Calculated properties

[PBE] Cl3Cs2I3PbSn (Pmmm): orientationally averaged effective hole mass (harmonic average) = 0.128 m₀
[vdW-DF2] 3R-MoS2 (R3m), sheet, 2 layers: orientationally averaged effective hole mass (harmonic average) = 1.052 m₀
[LDA] ordered AlSe0.5S0.5 (P63mc): orientationally averaged effective hole mass (harmonic average) = 0.468 m₀
[r2SCAN+rVV10] ordered Sn0.5Ge0.5HfO4 (P2): orientationally averaged effective hole mass (harmonic average) = 1.826 m₀
[r2SCAN] AgK2S4V (Fddd): orientationally averaged effective hole mass (harmonic average) = 1.225 m₀
[PBEsol] LaY3Al4O12 (Im-3m): orientationally averaged effective hole mass (harmonic average) = 0.768 m₀, highest zone-center phonon frequency of the computed cell = 804.1 cm-1
[GLLB-SC] ordered WSe0.5Te1.5 (Pmm2): orientationally averaged effective hole mass (harmonic average) = 0.525 m₀
[PBE] ordered In0.25Al0.75P (Cm): orientationally averaged effective hole mass (harmonic average) = 0.385 m₀, highest zone-center phonon frequency of the computed cell = 422.0 cm-1
[RPBE] Al2As3GaIn3P3 (Cm): orientationally averaged effective hole mass (harmonic average) = 0.159 m₀
[PBEsol+D3(BJ)] ordered InSe0.75S0.25 (Pm), free-standing 2D crystal, 1-layer (remark: doubtful): orientationally averaged effective hole mass (harmonic average) = 3.073 m₀
[PBE+D3(BJ)] ordered InSe0.5S0.5 (P3m1), free-standing 2D crystal, 2-layer slab: orientationally averaged effective hole mass (harmonic average) = 2.599 m₀
[LDA] ordered PbZr0.5Ti0.5O3 (Amm2): orientationally averaged effective hole mass (harmonic average) = 0.551 m₀
[PBEsol] As5Li18Sb (P-62m): orientationally averaged effective hole mass (harmonic average) = 0.461 m₀, ΔE_mix vs. P63/mmc Li3Sb and P63/mmc Li3As = 6.124 meV atom⁻¹
[revPBE+D3(BJ)] 6R-I2Pb (R-3m), free-standing 2D crystal, 1-layer: orientationally averaged effective hole mass (harmonic average) = 1.127 m₀
[PBEsol+U] CuLiS (P42/mmc): orientationally averaged effective hole mass (harmonic average) = 0.333 m₀
[PBE] Hf2O12Si3Ti (P2) (remark: doubtful): orientationally averaged effective hole mass (harmonic average) = 2.268 m₀
[PBEsol] AlO3Sc (R3c): orientationally averaged effective hole mass (harmonic average) = 1.062 m₀, GH = 103.3 GPa, aggregate Young's modulus Y (VRH) = 262.3 GPa, second-order elastic constant C11 = 383.4 GPa, second-order elastic constant C12 = 178.1 GPa; vs observed: AlO3Sc (perovskite, Pnma): shear modulus 140 GPa (isotropic aggregate)
[PBEsol] ordered Ga0.8Al0.2P (I-4): orientationally averaged effective hole mass (harmonic average) = 0.226 m₀
[PBE+D3(BJ)] ordered W0.75Mo0.25Se1.25S0.25Te0.5 (Pm): orientationally averaged effective hole mass (harmonic average) = 0.992 m₀, ΔE_mix vs. Pm W3MoS6Te2 and Pm W3MoSe6Te2 = 5.647 meV atom⁻¹
[PBE] Cs3RbWSeO6 (P3): orientationally averaged effective hole mass (harmonic average) = 1.097 m₀
[PBEsol] GaAl3Sb2As2 (Pm): orientationally averaged effective hole mass (harmonic average) = 0.153 m₀, GH = 32.80 GPa, aggregate Young's modulus Y (VRH) = 83.47 GPa, highest zone-center phonon frequency of the computed cell = 347.6 cm-1, ΔE_mix vs. Pm GaAl3Sb4 and Pm GaAl3As4 = 22.14 meV atom⁻¹, ν (Hill average) = 0.272
[PBE+D3(BJ)] Hf2S8SnTi (Cm): orientationally averaged effective hole mass (harmonic average) = 0.649 m₀
[PBE+D3(BJ)] Bi2STe2 (R3m): orientationally averaged effective hole mass (harmonic average) = 0.154 m₀
[r2SCAN] Ag2Mg4Ga2Se3S5 (P1): orientationally averaged effective hole mass (harmonic average) = 1.265 m₀, ΔE_mix vs. Pmn21 AgMg2GaS4 and Pmn21 AgMg2GaSe4 = 2.375 meV atom⁻¹
[vdW-DF-C09] Al2Bi2Cl8Cu2S3 (P63/m), free-standing 2D crystal, 1-layer: orientationally averaged effective hole mass (harmonic average) = 0.309 m₀
[PW91] AsB (P3m1), free-standing 2D crystal, 3-layer slab (remark: doubtful): orientationally averaged effective hole mass (harmonic average) = 0.144 m₀
[LDA] ordered GaTe0.5Se0.5 (Cm): orientationally averaged effective hole mass (harmonic average) = 0.282 m₀
[r2SCAN] ordered Sc0.5Al0.5BN2 (Pm) (remark: doubtful): orientationally averaged effective hole mass (harmonic average) = 1.712 m₀
[r2SCAN+D3(BJ)] ordered W0.5Mo0.5Te0.25S0.75Se (Pm): orientationally averaged effective hole mass (harmonic average) = 0.923 m₀, ΔE_mix vs. Pm WMoS2Se2 and Pm WMoTe2Se2 = 10.48 meV atom⁻¹
[PBEsol] ordered YGa1.5Al1.5N4 (Pm) (remark: doubtful): orientationally averaged effective hole mass (harmonic average) = 3.396 m₀
[PBE] SeTeW (P63mc), free-standing 2D crystal, 2-layer slab: orientationally averaged effective hole mass (harmonic average) = 0.551 m₀
[PBE] ordered Sn0.5Si0.25Ge0.25O2 (Immm): orientationally averaged effective hole mass (harmonic average) = 1.568 m₀, GH = 104.1 GPa, aggregate Young's modulus Y (VRH) = 263.8 GPa, highest zone-center phonon frequency of the computed cell = 760.4 cm-1